Within DFT-PBEsol, RuNbN₂ (#123) (at 9 GPa) is found to have a near-Fermi-level density of states (DOS, window half-width ≈ 0.2 eV) of 0.523 states/eV per atom and a mean Fermi velocity ⟨vF⟩ of 4.091 10⁵ m/s.

Within optB86b-vdW, Hf₃Mo₃C₂N₄ (#156) is found to have a formation energy from the elements of -0.82 eV per atom.

Within MACE-MPA-0 (machine-learned potential), BaCa₂Ti₃O₉ (#65) is found to have a softest optical mode frequency at q = 0 (negative if unstable) of -154.5 cm-1.

Within MACE-MPA-0 (machine-learned potential), Pb2ZrSnO6 (Pmm2) is found to have a mean atomic volume of 14.7 Å3/atom.

InAl3P2As2 (Pmm2) (+1.6% uniaxial strain along [100]) was studied in DFT-PBE, where its calculated direct gap Eg,dir equals 1.387 eV.

Within DFT-r2SCAN, lithium manganese(III) oxide (#2) (-3% biaxial strain in the (001) plane) is found to have a magnetic moment of 0.00 μB per atom.

AuCuSn₂ (#58) (+2% uniaxial strain along [001]) was studied in DFT (LDA), where its mean atomic volume equals 20.0 Å3/atom.

Ta2Nb2VN5 (C2/m) (at 9 GPa) was studied in DFT-PBEsol, where its mean atomic volume equals 9.9 Å3/atom.

Within GW (G0W0@PBE), palladium diarsenide (#15) is found to have a calculated direct gap Eg,dir of 0.851 eV.

Within MACE-MPA-0 (machine-learned potential), Fe₁₄CoNi (#65) is found to have a softest optical mode frequency at q = 0 (negative if unstable) of 111.0 cm-1.

Within DFT-PBEsol, TiWAl6 (P4/mmm) (remark: without LO-TO splitting) is found to have a highest optical phonon frequency at Γ of 374 cm-1.

Within DFT-r2SCAN, Ca₂FeCoO₅ (#9) is found to have a magnetic moment of 0.00 μB per atom.

dihafnium nitride (#136) (+2.25% biaxial strain in the (001) plane) was studied in DFT-PBEsol, where its near-Fermi-level density of states (DOS, window half-width ≈ 0.2 eV) equals 0.418 states/eV per atom and its mean in-plane stress (negative in compression) equals 9.026 GPa.

Within DFT-r2SCAN, Y₂Ni₁₂As₇ (#174) (+2% biaxial strain in the (0001) plane) is found to have a near-Fermi-level density of states (DOS, window half-width ≈ 0.4 eV) of 0.602 states/eV per atom.

Within DFT-PBEsol, NbTi₃Si₄ (#47) is found to have a mean atomic volume of 14.5 Å3/atom.

disodium oxide (#194) was studied in revPBE+D3 (remark: doubtful: it relaxed to a cell whose proportions differ from the given one's by over 8%), where its formation energy from the elements equals -1.26 eV per atom. As measured, Na2O (Fm-3m) has a formation enthalpy of -414.22 kJ/mol (298.15 K).